When PtSnS2 [P1] is calculated with r2SCAN+rVV10, the ΔEf is -0.51 eV/atom.

We ran r2SCAN+rVV10 on SrGe2 [P63/mmc] and found that its density is 4.94 g/cm3, its E_compound − E_competing phases is 90 meV/atom, its cohesive energy is 3.86 eV/atom and its DOS(EF) is 0.21 per eV per atom.

When CoFe4Pt3 [P4/mmm] is calculated with DFT-r2SCAN, the G is 64 GPa and the modulus of elasticity in tension is 174 GPa.

When O6RuW [P-1] is calculated with r2SCAN+rVV10, the volume per atom is 11.5 Å³ per atom.

We ran DFT-r2SCAN on B2Be3Sc [P6/mmm] (NSP calculation) and found that its ΔEf is -0.09 eV/atom.

We ran r2SCAN+U+rVV10 on O2SbTi [Pmc2_1] and found that its volume per atom is 15.3 Å³ per atom.

When CrO2 [Pbcn] is calculated with r2SCAN+U, the net magnetization is 0.67 μB per atom. Experimentally, CrO2 (P42/mnm) has a saturation moment per atom of 0.67 μB (approximate).

We ran DFT-r2SCAN on BiCl5Sn [P2_1/c] and found that its ΔEf is -1.15 eV/atom.

When Sc2Ir5BeB2 [P4/mbm] is calculated with DFT-r2SCAN, the density is 14.16 g/cm3, the E_compound − E_competing phases is -51 meV/atom, the cohesive energy is 6.87 eV/atom and the DOS(EF) is 0.29 per eV per atom.

We ran DFT-r2SCAN on the (010) surface of LiBO2 [Pna21] and found that its valence band maximum below the vacuum level is 6.84 eV.

When FeO6Se2Sn [P-1] is calculated with r2SCAN+U+rVV10, the volume per atom is 14.1 Å³ per atom.

We ran DFT-r2SCAN on the (210) surface of RbBF4 [Pnma] and found that its surface energy is 0.15 J/m2.

We ran DFT-r2SCAN on Ba3SrCu2Se4 [P1] and found that its ΔEf is -1.85 eV/atom.

When GeO12PdRu2Sm2 [P312] is calculated with DFT-HSE06 (remark: 4f levels left out), the calculated electronic band gap is 2.40 eV.

We ran DFT-HSE06 on Li2C2O4·8H2O [P-1] and found that its calculated electronic band gap is 5.30 eV.

When Cu2NbO3 [P1] is calculated with DFT-r2SCAN, the volume per atom is 13.2 Å³ per atom.

We ran DFT-HSE06 on CuN3 [I4_1/amd] and found that its calculated direct gap Eg^dir is 2.04 eV. Experiment gives CuN3 (I41/a) a band gap of 4.17 eV.

We ran r2SCAN+U on BaMo2(P2O7)2 [C2/c] and found that its bulk modulus B is 62 GPa.

We ran r2SCAN+U on stoiberite (Cu5O10V2) and found that its net magnetization is 0.00 μB per atom.

When CsInPt2 [C2/c] is calculated with DFT-r2SCAN, the net magnetization is 0.00 μB per atom.

We ran r2SCAN+U on Mg9O16V7 [C2/m] and found that its G is 122 GPa and its modulus of elasticity in tension is 296 GPa.

When Ge2SiSr2 [C2/m] is calculated with DFT-r2SCAN, the ΔEf is -0.60 eV/atom.

We ran SCAN on rock-salt BaS and found that its ΔEf is -2.44 eV/atom. In experiments on BaS (Fm-3m), the formation enthalpy is -110 kcal/mol (298 K).

When GaHfF7 [Cmmm] is calculated with r2SCAN+rVV10, the volume per atom is 12.0 Å³ per atom.

We ran DFT-r2SCAN on Ba2Ru2ZnSb4 [P-421m] and found that its volume per atom is 28.9 Å³ per atom.

We ran DFT-r2SCAN on CuO2Sr [P6/mmm] and found that its magnetization allowing for noncollinear spins is 0.00 T and its ΔE = E(FM) − E(lowest order, noncollinear included) is 35 meV per magnetic atom.

We ran DFT-r2SCAN on Co9Lu5MnSi2Zr [P3m1] and found that its volume per atom is 14.6 Å³ per atom.

When CdMn2S3 [Cc] (transition: Curie) is calculated with HSE06 fit to orders, the Curie-Weiss temperature from HSE06 energy mapping is -515 K.

When VPt2Al3 [P212121] is calculated with DFT-r2SCAN, the net magnetization is 0.00 μB per atom.

We ran DFT-r2SCAN on AlGe2Mn2 [P2_1/m] and found that its density is 6.03 g/cm3, its E_compound − E_competing phases is 106 meV/atom, its cohesive energy is 3.65 eV/atom and its DOS(EF) is 0.39 per eV per atom.

We ran r2SCAN+rVV10 on HfN4SnZn2 [I-4] and found that its net magnetization is 0.00 μB per atom.

We ran DFT-HSE06 on MnO3Zr [R3c] and found that its calculated direct gap Eg^dir is 4.56 eV and its calculated fundamental gap including spin–orbit effects is 4.53 eV.